First-principles data

| Formula | Space group | System | Method | Remark | top zone-centre optical mode [cm-1] |
|---|---|---|---|---|---|
| TiPdSi | P$\bar{6}$2m | - | DFT (PBEsol) | without LO-TO splitting | 376 |
| UGa2 | P6/mmm | - | DFT (r2SCAN) | doubtful: the cell's symmetry or starting geometry may have kept it from a lower structure; without LO-TO splitting | 162 |
| Ni$_{9}$AuPb$_{2}$ | P4/mmm | - | SevenNet-l3i5 (machine-learned potential) | without LO-TO splitting | 234 |
| RbPaF$_{6}$ | Cmme | - | rVV10 | without LO-TO splitting | 540 |
| HfTi3C3Si | R3m | - | MACE-MPA-0 (machine-learned potential) | without LO-TO splitting | 667 |
| trigonal HfTaS2Te2 | #156 | - | rVV10 | without LO-TO splitting | 295 |
| C$_{3}$H$_{6}$N$_{8}$O | P2$_{1}$/c | at 2 GPa | rVV10 | without LO-TO splitting | 3309 |
| In$_{3}$Ga$_{2}$P$_{2}$As$_{3}$ | Imm2 | - | PET-OMat-S (machine-learned potential) | without LO-TO splitting | 318 |
| cubic Cs2ThI6 | #225 | - | MACE-MPA-0 (machine-learned potential) | without LO-TO splitting | 142 |
| Co$_{7}$Ag | Fm$\bar{3}$m | - | MACE-MPA-0 (machine-learned potential) | without LO-TO splitting | 275 |
| Al$_{6}$O | R$\bar{3}$m | fixed Ga$_{6}$O cell | DFT (PBEsol) | without LO-TO splitting | 682 |
| Nb$_{4}$Ni$_{3}$ | P6/mmm | - | PET-OMat-S (machine-learned potential) | without LO-TO splitting | 361 |
| SrAlGe | P$\bar{6}$m2 | - | PET-OMAD-S (machine-learned potential) | without LO-TO splitting | 356 |
| Ta$_{4}$IrZn$_{3}$ | Pmmm | - | DFT (r2SCAN) | without LO-TO splitting | 227 |
| PbZnSe$_{2}$ | P4/mmm | - | PET-OMat-S (machine-learned potential) | without LO-TO splitting | 135 |
| La2Ni4ZnAl3 | P-4m2 | - | MACE-MPA-0 (machine-learned potential) | without LO-TO splitting | 287 |
| Co$_{3}$Ru$_{2}$ | P4/mmm | - | MACE-MPA-0 (machine-learned potential) | without LO-TO splitting | 223 |
| ScAl$_{6}$GaP$_{8}$ | P3m1 | - | PET-MAD-S 1.6 (machine-learned potential) | without LO-TO splitting | 476 |
| Ba$_{5}$Al$_{6}$ | P$\bar{6}$m2 | - | DFT (PBEsol) | without LO-TO splitting | 314 |
| BaAl$_{4}$O$_{7}$ | C2/c | - | rigid-ion Morse (force field) | without LO-TO splitting | 930 |
| C$_{2}$H$_{6}$N$_{4}$Se$_{2}$ | P2$_{1}$/c | at 4.5 GPa | r2SCAN+D3(BJ) | without LO-TO splitting | 3383 |
| Ni$_{2}$B$_{3}$ | P6$_{3}$/mmc | - | MACE-MPA-0 (machine-learned potential) | doubtful: it relaxed to a cell whose proportions differ from the given one's by over 8%; without LO-TO splitting | 549 |
| CsZnAlP$_{2}$ | C2/m | - | PET-MAD-S 1.6 (machine-learned potential) | without LO-TO splitting | 422 |
| Mg$_{2}$Hg$_{6}$S$_{5}$Se$_{3}$ | P3m1 | - | PET-OMat-S (machine-learned potential) | without LO-TO splitting | 345 |
| Co4Au5In | P4/mmm | - | DFT (PBEsol) | without LO-TO splitting | 211 |
| Na2Ge2Se5 | P21/c | - | DFT (PBEsol) | without LO-TO splitting | 310 |
| Hg8S3Se4Te | P4/mmm | - | PET-MAD-S 1.6 (machine-learned potential) | without LO-TO splitting | 222 |
| tantalum(IV) sulfide (TaS$_{2}$) | - | sheet | DFT (PBEsol) | without LO-TO splitting | 375 |
| Hf$_{5}$NbAl$_{2}$C$_{4}$ | P3m1 | - | PET-OMAD-S (machine-learned potential) | without LO-TO splitting | 622 |
| C20H18N4 | P-1 | - | HSE06+D3(BJ) | doubtful: the cell isn't fully relaxed; without LO-TO splitting | 3236 |
| Sn5STe4 | R-3m | - | MACE-MPA-0 (machine-learned potential) | without LO-TO splitting | 178 |
| TaW$_{2}$Mo$_{13}$ | P4/mmm | - | DFT (PBEsol) | without LO-TO splitting | 271 |